WC+SOC gives Sr2RhGa (space group R3m) (remark: doubtful) a ⟨v_F⟩ of 3.865 10⁵ m/s.
r2SCAN gives HfAs (space group R3m, no. 160) (remark: doubtful) a ⟨v_F⟩ of 3.566 10⁵ m/s.
LDA gives CsCl-type CaPd (space group Pm-3m, no. 221) (remark: doubtful) a ⟨v_F⟩ of 4.269 10⁵ m/s.
r2SCAN-L predicts that Zr₃Cu (space group P4/mmm, no. 123) (remark: doubtful) has a ⟨v_F⟩ of 2.587 10⁵ m/s.